Calculations on a (100)-oriented surface of strontium chromium nickel phosphide SrCrNiP2 (I-4m2, No. 119) (3.8 Å thick film) with DFT (LDA) yield a magnetic moment of 0.40 μB per atom.
Calculations on an intermetallic Sr2CaMg3(110) slab (P4/mmm, No. 123) (11.5 Å thick film) with HSEsol yield a calculated bandgap energy of 0.00 eV.